{"compound": "NbTiS4", "space_group": "P2/m", "method": "r2SCAN+D3(BJ)", "crystal density [g/cm³]": 3.903, "average nearest-neighbor distance [Å]": 2.431, "mean separation ⟨d⟩ between titanium and its 6 closest neighbors [Å]": 2.427, "mean separation ⟨d⟩ between niobium and its 6 closest neighbors [Å]": 2.460}
{"compound": "AgPtY (010) surface", "space_group": "Cmcm", "system": "9.5 Å thick film", "method": "PBEsol", "E_vac − EF [eV]": 2.67}
{"compound": "RhIrLaAs2", "space_group": "P4/nmm", "method": "PBEsol", "volume per atom [Å³ per atom]": 18.3}
{"compound": "ZnMg2O3", "space_group": "C2/c", "method": "PBEsol", "volume per atom [Å³ per atom]": 9.5}
{"compound": "Ti4PbSiN2", "space_group": "P2/m", "method": "PBEsol", "remark": "doubtful: the cells may differ in a second way, such as a distortion that only some of them made, so their differences needn't come from the stated change", "N(E) within ~0.4 eV of EF [states/eV per atom]": 0.659, "enthalpy of mixing ΔH_mix from the R-3m end members Ti2PbN and Ti2SiN [meV/atom]": 45.62}
{"compound": "Ag2PtBa4", "space_group": "P-1", "system": "neutral Ag_Pt, 35-atom supercell, referenced to the pure elements", "method": "HSE06", "remark": "doubtful: it includes the strain energy of another functional's geometry", "E_f [eV]": 1.75}
{"compound": "ThBa2Li2S5", "space_group": "C2/m", "method": "HSE06", "lattice constant a [Å]": 13.73, "length of lattice vector b [Å]": 4.214, "lattice constant c [Å]": 9.768, "crystal density [g/cm³]": 4.518, "average nearest-neighbor distance [Å]": 2.596, "angle β between the conventional lattice vectors a and c [°]": 117.7}
{"compound": "Co2CeGe2", "space_group": "I4/mmm", "method": "r2SCAN", "remark": "doubtful", "net magnetization [μ_B/atom]": 0.07}